Calculated properties

MnNi2Cu (I4/mmm), (100) surface, 5.4 Å film | GGA-PBEsol | specific surface energy: 2.39 J m⁻²
MnCo (P-3m1), (10-10) surface, 6.3 Å film | AM05 (remark: doubtful: it includes the strain energy of another functional's geometry) | specific surface energy: 3.45 J m⁻²
rhombohedral AlSr (R-3m), (11-20) surface plane, 6.7 Å film | HSE03 | calculated energy band gap: 0.00 eV
trigonal Ir2YO6 (P-31m), (11-20) surface plane, 5.2 Å film | MS-B86bl (remark: not the ground state) | CBM depth below vacuum: 5.25 eV
PtCu6 (R-3m), (10-11) surface, 10.4 Å film | HSE06 hybrid DFT | electron work function: 4.26 eV
tetragonal ZnAgCr4S8 (I-4m2), neutral silver on the chromium site, 28-atom cell, from the pure elements | r2SCAN meta-GGA (remark: doubtful: it includes the strain energy of another functional's geometry) | formation energy E_f: 3.78 eV
monoclinic InSbS (C2/m) | rVV10 | formation enthalpy: -0.37 eV/atom
hexagonal Cr6UP4 (P-6m2) | r2SCAN+rVV10 | average DOS within approximately ±0.4 eV of the Fermi level: 1.091 states/eV per atom
CrB-type YSi, arsenic on the silicon site, 1 in 16 | GGA-PBEsol | substitution energy E_sub: -0.44 eV
orthorhombic CdMg2Ir4Si (Fmm2) | HSE12s | calculated energy band gap: 0.00 eV
rhombohedral NiSc7Br12 (R-3), neutral missing bromine atom (site 1 of 2), 40-atom cell | HSE06 hybrid DFT | total magnetization of the cell: 3 μB | maximum local spin moment: 0.580 μB
Si2Te, 2D sheet | r2SCAN meta-GGA | electron work function: 4.16 eV
Nb2CN (Cmc21), neutral Nb vacancy, 32-atom cell, from the pure elements | GGA-PBEsol | formation energy E_f: 4.63 eV
orthorhombic ZrSr2O4 (Pbam), (010) surface plane, 10.2 Å film | rigid-ion Morse (force field) | specific surface energy: 1.30 J m⁻²
tetragonal HgMgSe2 (I-42d), neutral mercury on the magnesium site, 32-atom cell, from the pure elements | r2SCAN meta-GGA | formation energy E_f: 2.45 eV
tetragonal ZnEuSbF (P4/nmm) | HSE06 hybrid DFT (remark: doubtful: it includes the strain energy of another functional's geometry) | formation enthalpy: -1.86 eV/atom